Simulation summary

At the r2SCAN+rVV10 shifted to the HSE06 gap level, Ca3SbP (C2/m) shows a refractive index at long wavelengths of 2.89, an electronic permittivity of 8.36, a refractive index at 589 nm of 3.64, a birefringence at long wavelengths of 0.046, a birefringence at 589 nm of 0.245 and an onset of direct absorption at 1 per μm of 2.11 eV.
According to r2SCAN shifted to the HSE06 gap, Na3NiCr3S8 (R-3m) has a refractive index at long wavelengths of 2.93, an electronic permittivity of 8.57, a refractive index at 589 nm of 2.82, a birefringence at long wavelengths of 0.598, a birefringence at 589 nm of 0.472 and an onset of direct absorption at 1 per μm of 1.21 eV.
At the r2SCAN shifted to the HSE06 gap level, hexagonal yttrium orthophosphate (P6_222) shows a refractive index at long wavelengths of 1.65, an electronic permittivity of 2.71, a refractive index at 589 nm of 1.66, a birefringence at long wavelengths of 0.048, a birefringence at 589 nm of 0.051 and a Abbe number of 66. In experiments on YPO4 (I41/amd), the refractive index is 1.72. In experiments on YPO4 (xenotime, I41/amd), the size of the birefringence is 0.096.
According to r2SCAN+rVV10 shifted to the HSE06 gap, TlAgI2 (I4/mcm) has a refractive index at long wavelengths of 2.49, an electronic permittivity of 6.22, a refractive index at 589 nm of 2.70, a birefringence at long wavelengths of 0.058, a birefringence at 589 nm of 0.058 and an onset of direct absorption at 1 per μm of 2.75 eV.
At the r2SCAN+rVV10 shifted to the HSE06 gap level, NaOH·4H2O (C2) shows a refractive index at long wavelengths of 1.42, an electronic permittivity of 2.02, a refractive index at 589 nm of 1.43, a birefringence at long wavelengths of 0.016, a birefringence at 589 nm of 0.017 and a Abbe number of 75.
At the r2SCAN shifted to the HSE06 gap level, Cs5Au4Br (Immm) shows a refractive index at long wavelengths of 1.99, an electronic permittivity of 3.95, a refractive index at 589 nm of 2.15, a birefringence at long wavelengths of 0.006, a birefringence at 589 nm of 0.011 and a Abbe number of 6.6.
At the r2SCAN shifted to the HSE06 gap level, TaTiLaO6 (Pna2_1) shows a refractive index at long wavelengths of 2.18, an electronic permittivity of 4.75, a refractive index at 589 nm of 2.24, a birefringence at long wavelengths of 0.087, a birefringence at 589 nm of 0.104 and a Abbe number of 26.
At the r2SCAN shifted to the HSE06 gap level, ZrCu2TeSe2 (C2/m) shows a refractive index at long wavelengths of 3.35, an electronic permittivity of 11.2, a refractive index at 589 nm of 3.52, a birefringence at long wavelengths of 0.536, a birefringence at 589 nm of 0.626 and an onset of direct absorption at 1 per μm of 0.89 eV.
At the r2SCAN+rVV10 shifted to the HSE06 gap level, C11H14N2O (C2/c) shows a refractive index at long wavelengths of 1.61, an electronic permittivity of 2.58, a refractive index at 589 nm of 1.62, a birefringence at long wavelengths of 0.162, a birefringence at 589 nm of 0.171 and a Abbe number of 58.
At the r2SCAN shifted to the HSE06 gap level, FrTlSe2O8 (R-3) shows a refractive index at long wavelengths of 1.76, an electronic permittivity of 3.10, a refractive index at 589 nm of 1.80, a birefringence at long wavelengths of 0.012, a birefringence at 589 nm of 0.016 and a Abbe number of 30.
At the r2SCAN shifted to the HSE06 gap level, SrGaH5 (Pnma) shows a refractive index at long wavelengths of 1.87, an electronic permittivity of 3.51, a refractive index at 589 nm of 1.93, a birefringence at long wavelengths of 0.035, a birefringence at 589 nm of 0.040 and a Abbe number of 24.
At the r2SCAN+rVV10 shifted to the HSE06 gap level, RbI2 (I4/mmm) shows a refractive index at long wavelengths of 2.39, an electronic permittivity of 5.71, a birefringence at long wavelengths of 1.578, an onset of direct absorption at 1 per μm of 2.12 eV, a theoretical onset above band gap of 0.08 eV and an onset of direct absorption at 10 per μm of 2.12 eV.
At the r2SCAN+rVV10 shifted to the HSE06 gap level, SrPb4Se5 (Immm) shows a refractive index at long wavelengths of 3.54, an electronic permittivity of 12.5, a refractive index at 589 nm of 4.59, a birefringence at long wavelengths of 0.211, a birefringence at 589 nm of 0.654 and an onset of direct absorption at 1 per μm of 1.52 eV.
According to r2SCAN shifted to the HSE06 gap, PbZn4SiTeO10 (Pnma) has a refractive index at long wavelengths of 1.92, an electronic permittivity of 3.70, a refractive index at 589 nm of 1.96, a birefringence at long wavelengths of 0.012, a birefringence at 589 nm of 0.013 and a Abbe number of 31.
At the r2SCAN shifted to the HSE06 gap level, Rb3K2NpO6 (C2/m) shows a refractive index at long wavelengths of 1.80, an electronic permittivity of 3.24, a refractive index at 589 nm of 1.85, a birefringence at long wavelengths of 0.017, a birefringence at 589 nm of 0.019 and a Abbe number of 24.
According to r2SCAN shifted to the HSE06 gap, TcLi3O4 (Pmmn) has a refractive index at long wavelengths of 2.10, an electronic permittivity of 4.40, a refractive index at 589 nm of 2.23, a birefringence at long wavelengths of 0.315, a birefringence at 589 nm of 0.530 and a Abbe number of 8.2.